Computed values

r2SCAN ΔSCF gives a Ga atom (neighbours O at 1.79, 1.80 and 1.85 Å; H at 1.68 Å; nearest metal Zn at 2.96 Å; 1.64 Å from the defect) at an O vacancy holding one H (charge +1; as H on metal; the missing O was bonded to 2 In, 1 Ga and 1 Zn; nearest metals Ga at 1.6 Å, Zn at 2.0 Å, In at 2.2 Å, In at 2.6 Å and Zn at 3.3 Å) in amorphous InGaZnO4 (cooled at 3 K/ps) (remark: not checked against measurements; a learned potential made the glass; without the cell's charged background, about 0.2 eV higher per unit of positive charge) a core-level Ga 2p binding-energy shift (relative to its element's mean in the defect-free film) of 0.37 eV.